Calculated properties

When Mn5Si3 (P63/mcm, No. 193) (+1% biaxial strain in the (0001) plane, other dimensions held) is calculated with r2SCAN meta-GGA, the E_strain is 3.937 meV per atom and the mean biaxial stress (tension positive) is 6.001 GPa.

We ran GGA-PBEsol on TaV4Mo (Cmmm, No. 65) and found that its Debye temperature derived from elastic moduli is 358.8 K.

When Sc6S2OSe6 (Imm2) (-1.2% biaxial strain in the (001) plane) is calculated with PET-MAD-S 1.6 (machine-learned potential), the atomic volume is 31.1 Å³ per atom.

We ran r2SCAN meta-GGA on SnGeSi7C3 (Cm, No. 8) (-3% biaxial strain in the (001) plane) and found that its mean density of states in a window of roughly ±0.4 eV centred on E_F is 0.155 states/eV per atom, its E_strain is 20.20 meV per atom and its mean biaxial stress (tension positive) is -7.064 GPa.

When C5H3I2N (Fmm2, No. 42) is calculated with HSE06+D3, the calculated E_gap is 4.15 eV.

When CrAs2 (P-6m2, No. 187) is calculated with DFT-LDA, the Voigt–Reuss–Hill shear modulus is 57.26 GPa, the Young's modulus E in the Hill approximation is 147.9 GPa, the second-order elastic constant C11 is 157.2 GPa, the second-order elastic constant C12 is 81.80 GPa, the second-order elastic constant C13 is 72.95 GPa and the second-order elastic constant C33 is 347.1 GPa.

When Zr6RuS (P-1, No. 2) is calculated with MACE-MPA-0 (machine-learned potential), the Voigt–Reuss–Hill shear modulus is 38.19 GPa, the Young's modulus E in the Hill approximation is 103.2 GPa, the ν_H is 0.351, the speed of sound (longitudinal, polycrystalline) is 4.974 km/s, the transverse elastic wave velocity in the polycrystal is 2.381 km/s and the Debye temperature derived from elastic moduli is 289.1 K.

We ran SCAN on MnGe (Pm-3m, No. 221) and found that its atomic volume is 15.5 Å³ per atom.

When ordered TiCl1.5Br1.5 (Amm2, No. 38) (+3% biaxial strain in the (010) plane) is calculated with rev-vdW-DF2, the atomic volume is 27.0 Å³ per atom.

When NaNCO (R3m, No. 160) (+2.4% biaxial strain in the (0001) plane, other dimensions held) is calculated with GGA-PBEsol, the directional harmonic mean hole mass ⟨1/m_h*⟩⁻¹ is 2.588 m0, the E_strain is 1.884 meV per atom and the mean biaxial stress (tension positive) is 1.053 GPa.

We ran MACE-MPA-0 (machine-learned potential) on weberite-type Gd3NbO7 (C2221, No. 20) and found that its enthalpy of formation is -3.43 eV/atom.

We ran SevenNet-0 (machine-learned potential) on Co3Pt2PdNi2 (Pmmm, No. 47) (remark: without LO-TO splitting) and found that its top zone-centre optical mode is 229 1/cm.

We ran LAK on InSc4N5 (I4/m) (+1.5% biaxial strain in the (001) plane) and found that its atomic volume is 12.2 Å³ per atom.

We ran r2SCAN meta-GGA on Nb2RuCu3 (P63/mmc, No. 194) and found that its mean density of states in a window of roughly ±0.4 eV centred on E_F is 0.892 states/eV per atom, its Voigt–Reuss–Hill shear modulus is 61.16 GPa, its Young's modulus E in the Hill approximation is 166.7 GPa, its second-order elastic constant C11 is 288.6 GPa, its second-order elastic constant C12 is 208.7 GPa and its second-order elastic constant C13 is 128.3 GPa.

We ran HSE06 hybrid DFT on Cd2BO3F (R-3c) and found that its second-order elastic constant C33 is 69.09 GPa, its second-order elastic constant C44 is 2.57 GPa and its ν_H is 0.430.

We ran GGA-PBEsol on V2Pd2GeSi (Pmc21) and found that its enthalpy of formation is -0.46 eV/atom.

We ran rVV10 on C2N4O4Se3 (C2/c) (on the lattice of C2N4O4S3) and found that its directional harmonic mean hole mass ⟨1/m_h*⟩⁻¹ is 1.706 m0.

We ran HSE06 hybrid DFT on Mg4SnSiO8 (P3m1) and found that its calculated minimum direct band gap is 4.843 eV and its median of the energy distribution of optical transitions is 12.78 eV.

When K2CdSnBr6 (R3, No. 146) is calculated with GGA-PBEsol, the effective mass of electrons is 0.39 m0.

When CrV2CN2 (Fmmm, No. 69) (-1% biaxial strain in the (001) plane) is calculated with HSE06 hybrid DFT, the magnetic moment is 0.16 μ_B/atom.

We ran r2SCAN meta-GGA on NaBrF2 (R-3m) and found that its atomic volume is 17.9 Å³ per atom.

When Ti2Fe2Rh2AlGa (P-4m2, No. 115) is calculated with GGA-PBEsol, the enthalpy of formation is -0.74 eV/atom.

When MgLaNi2Ga2 (P-3m1) is calculated with vdW-DF3-opt2, the atomic volume is 17.7 Å³ per atom.

We ran r2SCAN meta-GGA on Sc4ZrAg (P4/mmm, No. 123) and found that its atomic volume is 23.1 Å³ per atom.